| Formula | Case | Theory | Remark | Result |
|---|---|---|---|---|
| pair of neutral Zr and Pd atoms in vacuum | lowest-energy electronic solution found, head-on encounter, energy as E_CM | scalar-relativistic r2SCAN | not checked against measurements | minimum interatomic separation R_min in a collision at 1000 eV 0.680 Å; minimum interatomic separation R_min in a collision at 3000 eV 0.481 Å |
| AlH₂(CH₃O)(a) → AlH(CH₃O)(a) + H(a) on the Al-terminated (110) face of Al₃Ta | - | harmonic transition-state theory on RPBE//rev-vdW-DF2 | - | log10 k_f(200 °C) in s⁻¹ 6.8; log10 k_f(300 °C) in s⁻¹ 8.0; log10 k_f(400 °C) in s⁻¹ 8.9; log10 of the fraction of gas-phase collisions with the surface that lead to reaction at 300 °C 0.0 |
| hydrogen-passivated (2×1) reconstruction of the silicon (001) surface, outside the reaction site | reaction SiCl4(g) → SiCl3* + Cl* (dissociative adsorption) at neighbouring atoms of two dimers in one row (bare Ge and bare Ge), cell cross-section 2.36 nm² parallel to the surface | transition-state theory on HSE06-D3(BJ)//r2SCAN+rVV10 | r2SCAN+rVV10 missed its lab check on barriers; a barrierless path may exist | log10(rate/s⁻¹) per free site from the gas at 1 Torr, 400 °C 2.2; log10(rate/s⁻¹) per free site from the gas at 1 Torr, 600 °C 2.1; log10(rate/s⁻¹) per free site from the gas at 1 Torr, 800 °C 2.2; log10(rate/s⁻¹) per free site from the gas at 1 Torr, 1000 °C 2.2; common logarithm of the rate constant in s⁻¹ for the adsorbed reactant to cross the barrier at 400 °C 9.5; common logarithm of the rate constant in s⁻¹ for the adsorbed reactant to cross the barrier at 600 °C 10.1 |
| InGaZnO4 (R3m) with Nb on 6.25% of the Ga sites (7.7×10²⁰ cm⁻³) | crystal with Ga and Zn in separate layers, periodic array of neutral dopants, at the undoped r2SCAN lattice, site symmetry m, no spin-orbit coupling | TASK on r2SCAN geometries | not checked against measurements; another form is close in energy, and other methods may prefer it | mean energy of the second-lowest minority-spin Nb d level in the conduction band (above the valence band edge) 5.32 eV; bottom of the second-lowest minority-spin Nb d level in the conduction band (above the valence band edge) 5.13 eV; top of the second-lowest minority-spin Nb d level in the conduction band (above the valence band edge) 5.53 eV; filling of the second-lowest minority-spin Nb d level in the conduction band 0.0 %; share on Nb of the second-lowest minority-spin Nb d level in the conduction band 56 % |
| tetragonal (P42/nmc) HfO2 with Mg on 3.12% of the cation sites and compensating vacancies on 1.56% of the O sites | clamped to the polar phase's (001) plane at -2% biaxial strain, in its own lowest orientation, one quasi-random Hf31MgO63 cell | LDA | not checked against measurements; the cell is held, and may deform if free | average high-frequency dielectric constant ε_∞ 5.13 |
| PtCl₂(CO)₂* + SiCl₃* → PtCl(CO)₂* + SiCl₄* on the Si-terminated PtSi(011) surface (b < a < c) | - | harmonic transition-state theory on RPBE//rev-vdW-DF2 | a bond is so stretched that an adsorbate may be little more than its pieces; further bonds break past the saddle | log10 of the backward rate constant in site⁻¹ s⁻¹ at 300 °C and unit coverages 2.8 |
| EtCpH* → EtCp* + H* on the Rh(211) surface | EtCpH: 1-ethylcyclopentadiene | rev-vdW-DF2 | not checked against measurements | reaction energy at infinite separation of the adsorbed species -0.31 eV |
| underdense amorphous InGaZnO₄ of density 4.75 g/cm³ | O atom (bonded to 1 In and 2 Ga; 2.85 Å from the defect) at an O vacancy (charge 0; the missing O was bonded to 2 In and 1 Ga; nearest metals Ga at 1.6 Å, In at 1.8 Å, In at 2.4 Å, Ga at 3.4 Å and In at 3.6 Å) | r²SCAN | such values missed their lab check; a learned potential made the glass | ¹⁷O quadrupole coupling C_Q (eQV_zz/h) 5.18 MHz; quadrupolar asymmetry parameter η_Q 0.16 |